crystal & space group & system & method & remark & net magnetization [μB per atom] \\
\hline
metallic rhodium & - & (311) thin film, about 11 Å thick, with Co for the outermost Rh & r2SCAN & - & 0.64 \\
FeScInS4 & Imma & - & PBE & - & 0.57 \\
RuAg2 & Fm-3m & (111) slab, 14.4 Å film & PBEsol & - & 0.66 \\
Mn3IrN & R-3m & - & r2SCAN & not the ground state & 2.04 \\
L12 Ni3Fe & Pm-3m & (111) surface, 8.0 Å film & WC & - & 1.19 \\
Fe2CoCu & Pmmm & - & PBEsol & - & 1.70 \\
MnCoP & Pnma & (010) slab, 3.4 Å film & PBE & - & 1.13 \\
CoCu & P-6m2 & (11-20) slab, 4.9 Å film & PBEsol & - & 0.85 \\
hexagonal close-packed nickel & - & (0001) slab, 4.0 Å film & PBE & - & 0.66 \\
iron & - & (001) thin film, about 7 Å thick & PBEsol & - & 2.65 \\
PtAl & - & (001) thin film, about 10 Å thick, with Co for the outermost Al & PBE & - & 0.29 \\
B20 MnSi & P213 & (001) surface, 9.0 Å film & PW91 & - & 0.77 \\
FeCoNi & I4mm & (100) slab, 3.7 Å film & BLYP & - & 1.75 \\
vanadium dioxide & - & (100) thin film, about 11 Å thick & vdW-DF-C09 & - & 0.33 \\
CoCu2 & I4/mmm & (001) slab, 11.0 Å film & PBE & - & 0.54 \\
CoFe & Pm-3m & (110) slab, 11.9 Å film & PBE & - & 2.22 \\
chromium thiophosphate & C2/m & freestanding sheet, 1 layer & LDA & - & 0.50 \\
TiGaCl6 & R3 & - & PBEsol & - & 0.12 \\
RuFe2Ni & P4/mmm & (110) slab, 8.4 Å film & r2SCAN & - & 2.05 \\
cobalt & - & (001) thin film, about 14 Å thick, with Ni for the outermost Co & LDA (VWN) & - & 1.36 \\
rutile MoO2 & P42/mnm & (100) surface, 4.7 Å film & PBE & - & 0.51 \\
Fe2Co & - & (001) thin film, about 12 Å thick ({110} on the underlying cubic axes), with Ru for the outermost Fe & PBE & - & 1.53 \\
L10 CoNi & - & (110) slab, 10.3 Å film & PBEsol & - & 1.21 \\
Li2VAlO4 & - & (100) film, about 10 Å thick (on the ordered crystal's own axes) & r2SCAN & - & 0.25 \\